We ran transition-state theory on r2SCAN+rVV10 on the reaction O-H* + MoO2Cl2 → O-MoOCl2(OH)* on OH- and H-passivated Si(100)-(2×1) with one of each on every dimer and the OH groups lined up on a single side of the row (1.18 nm² slab cell, gas phase at 10 Pa) (remark: this method missed its lab check on sticking probabilities; a higher saddle may lie on the way; an unconfirmed saddle; from a constrained structure, not a true saddle; the product can fall back, so it assumes a further step that takes 1 s; with estimated vibrations) and found that its lg(r_net / s⁻¹) per site, competing pathways excluded, T = 150 °C is -3.2, its lg(r_net / s⁻¹) per site, competing pathways excluded, T = 250 °C is -5.2, its lg(r_net / s⁻¹) per site, competing pathways excluded, T = 350 °C is -6.7 and its lg(r_net / s⁻¹) per site, competing pathways excluded, T = 450 °C is -7.7.